[transition-state theory on rev-vdW-DF2//r²SCAN+rVV10] methylated amorphous SiO2 (a model of SiOCH), with 2.8 Si-CH3 and 1.4 OH per nm², (dimethylamino)trimethylsilane adsorbed, 1.45 nm² cell (remark: not checked against measurements; one patch of a glass that a learned potential made; the slab may have a lower form): activation energy of non-dissociative desorption at 250 °C (Arrhenius) = 0.69 eV, log10 of the rate coefficient for molecular desorption in s⁻¹ at 150 °C = 9.9, log10 of the rate coefficient for molecular desorption in s⁻¹ at 250 °C = 11.5, log10 of the rate coefficient for molecular desorption in s⁻¹ at 350 °C = 12.6